DFT results

crystal & symmetry & system & method & remark & result & expt. \\
\hline
AgLiIn2Se4 & I-4 & on the lattice of NaLiIn2Se4 & r2SCAN meta-GGA & doubtful & average high-frequency dielectric constant 6.326; zero-frequency electronic refractive index (directional average) 2.515 & - \\
chalcopyrite silver aluminium selenide & - & +2% strain applied along the [001] axis & GGA-PBEsol & doubtful & average high-frequency dielectric constant 7.415; zero-frequency electronic refractive index (directional average) 2.723 & unstrained AgAlSe2 (chalcopyrite, I-42d): refractive index = 2.47 \\
BaGa$_2$O$_4$ (barium gallate) & Fd$\bar{3}$m & - & r2SCAN meta-GGA & - & average high-frequency dielectric constant 4.160; zero-frequency electronic refractive index (directional average) 2.040; double refraction (n$_e$ − n$_o$) 0.000 & - \\
Tl$_2$Li$_2$STe$_3$ & C2 & - & EV93 & doubtful & average high-frequency dielectric constant 8.337; zero-frequency electronic refractive index (directional average) 2.887 & - \\
InTlCs$_2$O$_4$ & P2/m & - & GGA-PBEsol & - & average high-frequency dielectric constant 5.177; zero-frequency electronic refractive index (directional average) 2.275 & - \\
B$_2$PAs & I$\bar{4}$2d & -4.5% uniaxial deformation along [110], cell otherwise fixed & r2SCAN meta-GGA & doubtful & average high-frequency dielectric constant 9.113; zero-frequency electronic refractive index (directional average) 3.019 & - \\
Mg2Cd4S3Se3 & P3m1 & +2% biaxial strain in the (0001) plane & r2SCAN+D3(BJ)-ATM & - & average high-frequency dielectric constant 5.199; zero-frequency electronic refractive index (directional average) 2.280 & - \\
CdHe$_2$SnF$_6$ & Fm$\bar{3}$m & - & EV93 & - & average high-frequency dielectric constant 2.023; zero-frequency electronic refractive index (directional average) 1.422; double refraction (n$_e$ − n$_o$) 0.000 & - \\
BiCa$_4$SeSI & I$\bar{4}$m2 & - & r2SCAN meta-GGA & - & average high-frequency dielectric constant 6.222; zero-frequency electronic refractive index (directional average) 2.494 & - \\
K2SeS & P63mc & - & r2SCAN meta-GGA & - & average high-frequency dielectric constant 3.373; zero-frequency electronic refractive index (directional average) 1.837 & - \\
BaKP & F$\bar{4}$3m & - & GGA-PBEsol & doubtful & average high-frequency dielectric constant 6.180; zero-frequency electronic refractive index (directional average) 2.486 & - \\
MoSrSe$_4$ & I4$_1$/a & - & SOGGA11 & doubtful & average high-frequency dielectric constant 8.362; zero-frequency electronic refractive index (directional average) 2.892 & - \\
Ba$_3$SiO$_5$ (tribarium silicate) & I4/mcm & - & r2SCAN+D3(BJ) & - & average high-frequency dielectric constant 3.570; zero-frequency electronic refractive index (directional average) 1.889; double refraction (n$_e$ − n$_o$) -0.013 & - \\
InGaP$_2$ & C2/m & - & GGA-PBEsol & doubtful & average high-frequency dielectric constant 13.26; zero-frequency electronic refractive index (directional average) 3.642 & - \\
Cd$_3$PbSe$_3$S & Cm & - & r2SCAN meta-GGA & - & average high-frequency dielectric constant 6.424; zero-frequency electronic refractive index (directional average) 2.535 & - \\
Bi$_2$Ba$_6$SbBr$_3$ & C2/m & - & GGA-PBEsol & doubtful & average high-frequency dielectric constant 7.852; zero-frequency electronic refractive index (directional average) 2.802 & - \\